Computed values

pristine Cu(111), reaction TiI4 → TiI3* + I* at a full inhibitor layer of aniline (bound by aniline → C6H6N* + ½ H2; 5.4 per nm²), at a gas pressure of 10 Pa, in a 1.48 nm² simulation cell / transition-state theory on optB88-vdW//r2SCAN+rVV10 (remark: not checked against measurements; from a constrained structure, not a true saddle; its electronic state is in doubt; with estimated vibrations) / Arrhenius activation energy of the reaction from the adsorbed state (400 °C) 4.23 eV / log10 of the rate constant of the reaction from the adsorbed state in s⁻¹ (400 °C) -18.5 / log10 of the reaction probability per collision (400 °C) -32.3
pristine W(110), reaction [C4H9S]* + Hf(MeCp)2Me2 → Me* + [C4H9S]Hf(MeCp)2Me (Hf(MeCp)2Me2 = dimethylbis(methylcyclopentadienyl)hafnium) at a full inhibitor layer of butanethiol (bound by BuSH → C4H9S* + ½ H2; 6.1 per nm²), at a gas pressure of 10 Pa, in a 1.48 nm² simulation cell / transition-state theory on optB88-vdW//r2SCAN+rVV10 (remark: not checked against measurements; a structure isn't fully relaxed; an inhibitor lifts off the surface, over an unknown barrier; from a constrained structure, not a true saddle; with estimated vibrations) / Arrhenius activation energy of the reaction from the adsorbed state (250 °C) 4.66 eV / log10 of the rate constant of the reaction from the adsorbed state in s⁻¹ (250 °C) -33.5 / log10 of the reaction probability per collision (250 °C) -46.4
pristine Ru(0001), reaction CoCp2 → C10H9Co* + H* (by C-H scission; CoCp2 = bis(cyclopentadienyl)cobalt) at a full inhibitor layer of bis(dimethylamino)dimethylsilane (bound by SiMe2(NMe2)2 → SiC6H17N2* + ½ H2; 1.9 per nm²), at a gas pressure of 10 Pa, in a 1.57 nm² simulation cell / transition-state theory on optB88-vdW//r2SCAN+rVV10 (remark: not checked against measurements; the inhibitors move aside, over an unknown barrier; with estimated vibrations) / Arrhenius activation energy of the reaction from the adsorbed state (250 °C) 1.11 eV / log10 of the rate constant of the reaction from the adsorbed state in s⁻¹ (250 °C) 1.0 / log10 of the reverse rate constant in s⁻¹ (250 °C) 5.4 / log10 of the reaction probability per collision (250 °C) -8.3
amorphous HfO2 with 6.7 OH per nm², reaction O-H* + GaMe3 → O-GaMe2* + CH4 (GaMe3 = trimethylgallium) at a full inhibitor layer of butanethiol (bound by BuSH + OH* → C4H9S* + H2O; 3.3 per nm²), less one molecule per cell,, 1.19 nm² cell, gas at 10 Pa / transition-state theory on HSE06-D3(BJ)//r2SCAN+rVV10 (remark: not checked against measurements; one patch of a glass that a learned potential made; with estimated vibrations) / Arrhenius activation energy of the reaction from the adsorbed state (250 °C) 1.01 eV / log10 of the rate constant of the reaction from the adsorbed state in s⁻¹ (250 °C) 3.4 / log10 of the reverse rate constant in s⁻¹ (250 °C) 2.6 / Arrhenius activation energy of desorption of the gaseous product (250 °C) 0.03 eV / log10 of the rate constant of desorption of the gaseous product in s⁻¹ (250 °C) 12.4 / log10 of the reaction probability per collision (250 °C) -5.7
bare TiN(100), reaction [CH3O3S]* + MoCl5 → Cl* + [CH3O3S]MoCl4* at a full inhibitor layer of methanesulfonic acid (bound by MeSO3H → CH3SO3* + ½ H2; 5.6 per nm²), 1.78 nm² cell, gas at 10 Pa / transition-state theory on r2SCAN+rVV10 (remark: not checked against measurements; from a constrained structure, not a true saddle; the adsorbed precursor is ionized, so this holds only at about one per cell; with estimated vibrations) / Arrhenius activation energy of the reaction from the adsorbed state (400 °C) 4.41 eV / log10 of the prefactor of the reaction from the adsorbed state in s⁻¹ (400 °C) 10.8 / log10 of the rate constant of the reaction from the adsorbed state in s⁻¹ (400 °C) -22.2
amorphous SiO2 surface with an OH density of 4.1 nm⁻², reaction O-H* + LaCp3 → O-La(C5H5)2* + CpH (LaCp3 = tris(cyclopentadienyl)lanthanum) at a full inhibitor layer of (dimethylamino)trimethylsilane (bound by SiMe3(NMe2) + H* → SiC3H9* + C2H7N; 2.8 per nm²), less one molecule per cell,, at a gas pressure of 10 Pa, in a 1.45 nm² simulation cell / transition-state theory on HSE06-D3(BJ)//r2SCAN+rVV10 (remark: not checked against measurements; one patch of a glass that a learned potential made; the slab has a lower form; with estimated vibrations) / Arrhenius activation energy of the reaction from the adsorbed state (250 °C) 0.70 eV / log10 of the rate constant of the reaction from the adsorbed state in s⁻¹ (250 °C) 4.7 / log10 of the reverse rate constant in s⁻¹ (250 °C) 7.9 / log10 of the reaction probability per collision (250 °C) -3.9
bare a-Al2O3, reaction [C6H6N]* + HfCl4 → Cl* + [C6H6N]HfCl3 at a full inhibitor layer of aniline (bound by aniline → C6H6N* + H*; 2.7 per nm²), at a gas pressure of 10 Pa, in a 1.11 nm² simulation cell / transition-state theory on rev-vdW-DF2//r2SCAN+rVV10 (remark: not checked against measurements; from a constrained structure, not a true saddle; one patch of a glass that a learned potential made; the products lie above the transition state; with estimated vibrations) / Arrhenius activation energy of the reaction from the adsorbed state (250 °C) 0.66 eV / log10 of the rate constant of the reaction from the adsorbed state in s⁻¹ (250 °C) 6.8 / log10 of the reaction probability per collision (250 °C) -2.5
Si(100)-(2×1), with one OH and one H on each dimer, and every OH on the same side of the row, reaction Ru(tmm)(CO)3 → Ru(tmm)(CO)2* + CO (Ru(tmm)(CO)3 = tricarbonyl(trimethylenemethane)ruthenium) at a full inhibitor layer of (dimethylamino)trimethylsilane (bound by SiMe3(NMe2) + H* → SiC3H9* + C2H7N; 3.4 per nm²), less one molecule per cell,, 1.18 nm² cell, gas at 10 Pa / transition-state theory on r2SCAN+rVV10 (remark: not checked against measurements; from a constrained structure, not a true saddle; with estimated vibrations) / Arrhenius activation energy of the reaction from the adsorbed state (250 °C) 1.99 eV / log10 of the prefactor of the reaction from the adsorbed state in s⁻¹ (250 °C) 13.3 / log10 of the rate constant of the reaction from the adsorbed state in s⁻¹ (250 °C) -5.9 / log10 of the reverse rate constant in s⁻¹ (250 °C) 11.7 / log10 of the reaction probability per collision (250 °C) -17.3